DFT results

r2SCAN+rVV10 predicts that the reaction [C4H9S]* + ZnEt2 → Et* + [C4H9S]ZnEt (ZnEt2 = diethylzinc) at a full inhibitor layer of butanethiol (bound by BuSH + OH* → C4H9S* + H2O; 3.3 per nm²), less one molecule per cell, on amorphous HfO2 surface bearing 6.7 OH groups per nm² (lateral cell area: 1.19 nm²) (remark: one patch of a glass that a learned potential made) has a qB(reacting Hf, TS) from Bader charge analysis of 2.68 e, a qB(reacting S, TS) from Bader charge analysis of -0.64 e, a qB(reacting Zn, TS) from Bader charge analysis of 0.85 e and a qB(reacting C, TS) from Bader charge analysis of -0.51 e.